Simulation summary

[DFT (r2SCAN)] orthorhombic La-Ni-Rh compound LaNi4Rh (space group Cmmm): reflectance (450 nm) = 58 %, reflectance (550 nm) = 61 %, reflectance (633 nm) = 63 %, reflectance (650 nm) = 63 %
[r2SCAN+U] monoclinic Cu2(OH)3Cl (space group C2/m): mean Bader basin volume (Cu) = 9.9 Å³, mean Bader basin volume (O) = 13.5 Å³, mean Bader basin volume (H) = 2.1 Å³, mean Bader basin volume (Cl) = 27.7 Å³
[DFT (r2SCAN)] Y2ScPd2 (space group P4/mbm): mean Bader basin volume (Y) = 16.9 Å³, mean Bader basin volume (Sc) = 18.6 Å³, mean Bader basin volume (Pd) = 30.7 Å³
[r2SCAN+rVV10] orthorhombic SrSmCuTe3 (strontium samarium copper telluride) (space group Cmcm): volume = 30.1 Å³/atom
[DFT (r2SCAN)] trigonal SrMnPuO6 (strontium manganese plutonium oxide) (space group P-31c): energy above hull = 62 meV/atom, cohesive energy = 5.43 eV/atom, density = 6.24 g/cm³, formation energy with spin-orbit coupling = -2.678 eV/atom
[r2SCAN+rVV10] monoclinic C18H12N2S2 (space group C2): mean Bader basin volume (C) = 10.9 Å³, mean Bader basin volume (H) = 6.4 Å³, mean Bader basin volume (N) = 16.8 Å³, mean Bader basin volume (S) = 24.5 Å³
[DFT (r2SCAN)] cubic RhPdAs (rhodium palladium arsenide) (space group F-43m): states at the Fermi level = 0.60 per eV per atom
[r2SCAN+rVV10] monoclinic C4H9B5La2O15 (space group Cc): hydrostatic bulk modulus = 48.7 GPa
[r2SCAN+rVV10] triclinic C7H12Li2O11S (space group P-1): elastic constant (C45) = 2.8 GPa, elastic constant (C46) = -3.8 GPa, elastic constant (C56) = -2.1 GPa
[DFT (r2SCAN)] cubic V-Cr-Mn-Ru compound VCrMnRu (space group F-43m): magnetisation = 0.44 T, spin polarisation at Fermi level = 44 %
[DFT (r2SCAN)] tetragonal LaTc2Si2B (space group P4/mmm): mean Bader charge (La) = 1.56 e, mean Bader charge (Tc) = -0.18 e, mean Bader charge (Si) = -0.30 e, mean Bader charge (B) = -0.61 e
[DFT (r2SCAN)] hexagonal Cu-Zr-Sn compound Cu2ZrSn (space group P63/mmc): computed band gap with spin-orbit coupling = 0.00 eV
[DFT (r2SCAN)] monoclinic Pd-Bi compound Pd5Bi (space group C2/m): energy of formation = -0.20 eV/atom
[r2SCAN+U] monoclinic Ba2CaCuGa2F14 (space group C2/c): field gradient Vzz (Ba) = 5.12 ×10²¹ V/m², field gradient's asymmetry (Ba) = 0.31, quadrupole coupling size (Ba) = 29.2 MHz, highest NQR line (Ba) = 14.9 MHz, field gradient Vzz (Ca) = 2.38 ×10²¹ V/m², field gradient's asymmetry (Ca) = 0.85
[r2SCAN+U] rhombohedral NaIn2UBr6 (sodium indium uranium bromide) (space group R3): field gradient Vzz (Na) = 0.165 ×10²¹ V/m², field gradient's asymmetry (Na) = 0.00, quadrupole coupling size (Na) = 0.415 MHz, highest NQR line (Na) = 0.207 MHz
[DFT (r2SCAN)] monoclinic RbPuP2S7 (space group P21/c): field gradient Vzz (Rb) = 1.15 ×10²¹ V/m², field gradient's asymmetry (Rb) = 0.77, quadrupole coupling size (Rb) = 3.72 MHz, highest NQR line (Rb) = 2.03 MHz